Calculated properties

We ran PBE on tetragonal YScInN₃ (I4mm) (remark: doubtful) and found that its conduction-band effective mass is 0.31 m₀.
We ran non-SCC DFTB+LJ (tight binding) on a 2D sheet of rhombohedral boron nitride (4 monolayers) and found that its conduction-band effective mass is 0.53 m₀.
We ran PBE+D3(BJ) on monoclinic ordered W₀.₅Mo₀.₅S₁.₅Se₀.₅ (Cm) (remark: doubtful) and found that its conduction-band effective mass is 0.58 m₀.
When a 2D sheet of PtPdSe₂Te₂ is calculated with PBE, the conduction-band effective mass is 0.76 m₀.
We ran TPSS on zircon-type calcium chromate and found that its conduction-band effective mass is 1.46 m₀.
When tetragonal CsPbBr₂Cl (P4/mmm) is calculated with PBE, the conduction-band effective mass is 0.22 m₀.
We ran PBE on Mg4Ge2SnSiN8 (P1) and found that its conduction-band effective mass is 0.26 m₀.
We ran mBJ on Mo2WSn6 (C222) (remark: doubtful) and found that its conduction-band effective mass is 0.53 m₀.
We ran PBE+D3(BJ) on monoclinic ordered WS₀.₅Se₁.₅ (C2/m) (remark: doubtful) and found that its conduction-band effective mass is 0.46 m₀.
When orthorhombic SrPbS₂O₈ (Pmc2₁) is calculated with PBE, the conduction-band effective mass is 1.15 m₀.
When a sheet of Bi2Sb4Te9 (C2/m) (2 layers) is calculated with PBE+D3(BJ), the conduction-band effective mass is 0.09 m₀.
When YScAl2O6 (R3) is calculated with r²SCAN+rVV10, the conduction-band effective mass is 0.85 m₀.
When a 2D sheet of monoclinic SnSSe (Pm) (2 monolayers) is calculated with GLLB-SC (remark: doubtful), the conduction-band effective mass is 0.36 m₀.
We ran mBJ on monoclinic MgCN₂ (magnesium cyanamide) (C2/m) (remark: doubtful) and found that its conduction-band effective mass is 1.02 m₀.
We ran WC on alpha-MgCl2 (R-3m) and found that its conduction-band effective mass is 0.37 m₀.
When rhombohedral ordered Mg₀.₃₇₅Cd₀.₁₂₅Zn₀.₅O (R3̄m) is calculated with PBEsol, the conduction-band effective mass is 0.22 m₀.